First-principles data

compound	symmetry	method	remark	Debye temperature from elastic wave velocities [K]
Mg2Cu3Ag	R-3m	EAM (force field)	-	292.2
tetragonal CsKCl$_{2}$	P4/mmm	DFT-LDA	-	221.0
tetragonal Si$_{2}$SnGe	P$\bar{4}$m2	r²SCAN	-	392.4
tetragonal Ga$_{4}$AlAs$_{5}$	I$\bar{4}$	PET-OMat-S+D3(BJ) (machine-learned potential)	-	330.4
monoclinic ScNbO$_{4}$	C2/c	MACE-MPA-0 (machine-learned potential)	-	466.6
orthorhombic KBiPb	Imma	PET-OMat-S (machine-learned potential)	-	84.67
orthorhombic Ti$_{2}$ZnSi	Pmmm	GGA-PBEsol	-	462.0
Ta3Nb2VN6	P-6	PET-OMat-S (machine-learned potential)	-	563.1
orthorhombic TiNi$_{5}$BSi$_{2}$	Amm2	MACE-MPA-0 (machine-learned potential)	-	445.5
orthorhombic In$_{2}$SeS	Pmn2$_{1}$	GGA-PBEsol	-	210.8
monoclinic Na$_{2}$ZnGeO$_{4}$	C2/m	GGA-PBE	-	539.6
trigonal TiSi$_{3}$C$_{4}$	P3m1	GGA-PBEsol	-	797.3
monoclinic Cd$_{2}$ZnTe$_{3}$	Pm	Stillinger-Weber (force field)	-	196.2
Lu3GaO6	R-3	r²SCAN	-	405.7
rhombohedral Cs$_{2}$Al$_{2}$S$_{3}$O	R$\bar{3}$m	GGA-PBE	-	268.3
tetragonal SnSiGe$_{2}$	P$\bar{4}$m2	r²SCAN	-	350.4
rhombohedral ScAlIn$_{2}$O$_{6}$	R3	MACE-MPA-0 (machine-learned potential)	-	542.2
monoclinic Pb$_{2}$Si$_{3}$Ge$_{5}$	Cm	PET-OMat-S (machine-learned potential)	-	260.9
orthorhombic In$_{4}$GaP$_{2}$As$_{3}$	Imm2	GGA-PBE	-	268.5
monoclinic HfTaSi$_{4}$	C2/m	MACE-MPA-0 (machine-learned potential)	-	469.0
SnPt3S3Se3Te2	Pm	MACE-MPA-0 (machine-learned potential)	doubtful: it relaxed to a cell whose proportions differ from the given one's by over 8%	150.9
Ti2TaRuO8	Immm	MACE-MPA-0 (machine-learned potential)	-	551.8
monoclinic MgCdZnCuO$_{4}$	Pm	SevenNet-l3i5 (machine-learned potential)	-	314.6
trigonal Li$_{3}$LaCSe	P3m1	GGA-PBE	-	388.1